1. tetragonal perovskite barium titanate: HSEsol cell length a 3.931 Å, lattice parameter c 4.031 Å; vs experimental value: a = 4.01 Å
2. 1T-ZrS2 (P-3m1): HSE06+D3 (remark: the highest of several in any direction) LO phonon frequency at Γ 370 cm⁻¹
3. cubic Laves phase LaPt2: AM05 enthalpy of formation -1.06 eV/atom
4. phenacite-type germanium nitride: B3LYP mean atomic volume 12.6 Å^3/atom
5. Ag7PbP3S12 (P2_1/c): B3LYP (remark: it relaxed far from the starting structure) computed Eg^dir 3.08 eV
6. claudetite (arsenic trioxide), geometry optimized at the r²SCAN+rVV10 level: r2SCAN0 computed band gap 6.01 eV; vs experimental value: band gap = 4.0 eV (monoclinic)
7. Li2SO4·H2O (P21): optB88-vdW enthalpy of formation -1.73 eV/atom; vs experimental value: formation enthalpy = -411.57 kcal/mol for Li2SO4(H2O) (298 K)
8. spinel Yb2CdS4: OFR2 (remark: in its own antiferromagnetic order) magnetization M 0.00 Bohr magnetons per atom